Simulation summary

| formula | case | method | remark | result |
|---|---|---|---|---|
| adsorbate-free Ta(110) surface | ordered monolayer of the thiol C6H5F9S (R-SH → RS* + ½ H2, R = 1H,1H,2H,2H-perfluorohexyl) | optB88-vdW on rev-vdW-DF2 geometries | this kind of calculation missed its lab check | packing density with the lowest energy per molecule among 2.61, 3.26 and 3.72 3.26 molecules/nm² |
| bare tetragonal SrTiO3(001), TiO2-ended | ordered monolayer of the sulfonic acid C4H10O3S (R-SO3H → RSO3* + H*, R = butyl, H* on a surface anion) | optB88-vdW on rev-vdW-DF2 geometries | this kind of calculation missed its lab check | packing density with the lowest energy per molecule among 2.2, 3.3 and 4.95 3.30 molecules/nm² |
| clean (-111) surface of monoclinic ZrO2 | ordered monolayer of the phosphonic acid C12H11O3P (R-PO(OH)2 → RPO3H* + H*, R = biphenyl-4-yl, H* on a surface anion) | r²SCAN+rVV10 on rev-vdW-DF2 geometries | this kind of calculation missed its lab check; at one density or more, a proton has passed between the heads, so the equation gives their average form; at one density or more, protons moved, so the layer isn't quite the equation's product | packing density with the lower energy per molecule (2.25 vs. 4.51) 2.25 molecules/nm² |
| bare Pt(111) | ordered monolayer of the amine C10H6F17N (R-NH2 → RNH2*, R = 1H,1H,2H,2H-perfluorodecyl) | rev-vdW-DF2 | this kind of calculation missed its lab check | packing density with the lowest energy per molecule among 2.5, 3 and 3.75 2.50 molecules/nm² |
| pristine (110) face of NiAl | ordered monolayer of the thiol C11H24OS (R-SH → RS* + ½ H2, R = 11-hydroxyundecyl) | r²SCAN+rVV10 on rev-vdW-DF2 geometries | this kind of calculation missed its lab check | packing density with the lower energy per molecule (3.46 vs. 4.33) 4.33 molecules/nm² |
| adsorbate-free Ni(111) surface | ordered monolayer of the thiol C6HF5S (R-SH → RS* + ½ H2, R = pentafluorophenyl) | rev-vdW-DF2 | this kind of calculation missed its lab check; at one density or more, a lower structure may have been missed | packing density with the lowest energy per molecule among 2.75, 3.21 and 3.85 3.21 molecules/nm² |
| adsorbate-free Au(111) surface | ordered monolayer of the amine C4H11N (R-NH2 → RNH2*, R = butyl) | BEEF-vdW on rev-vdW-DF2 geometries | this kind of calculation missed its lab check; without the herringbone reconstruction; at one density or more, not every molecule is bonded to the surface | packing density with the lowest energy per molecule among 3.92, 4.58 and 5.49 5.49 molecules/nm² |